## W2VCN2 (space group P-6m2)
HSE06 results
calculated band gap: 0.00 eV

## IrFe3Sc2 (space group R-3m), Ni incorporated on the Fe sublattice, site fraction 1/12
PBEsol results
energy of substitution: -0.19 eV

## InAgTi (11-20) (space group P6_3/mmc), t_film = 9.3 Å
HSE12s results
remark: doubtful: it includes the strain energy of another functional's geometry
E_surf: 1.22 J/m²

## kesterite Cu2ZnSnSe4 (space group I-4), P substituting for Sn, 1 in 4
OFR2 results
remark: doubtful: it includes the strain energy of another functional's geometry
energy of substitution: 1.71 eV

## Sb3AsS6, two-dimensional crystal
HISS results
remark: doubtful
E_vac − E_CBM: 4.29 eV

## HgCu2GeSe2Te2 (space group Fmm2), neutral Se on the Ge site, 32-atom supercell, elemental reference states
MACE-MPA-0 (machine-learned potential) results
formation energy E_f: 1.15 eV

## Sn2Ba2S3O3 (space group Fmmm)
r2SCAN results
remark: doubtful: the cell and its end members may not have kept one structure
energy of mixing ΔE_mix (reference states: BaSnO3 and BaSnS3, both in space group Pm-3m): 151.5 meV per atom

## FrLuSe2 (space group R-3m), (11-20) surface, 8.2 Å film
mBEEF results
E_vac − E_CBM: 1.95 eV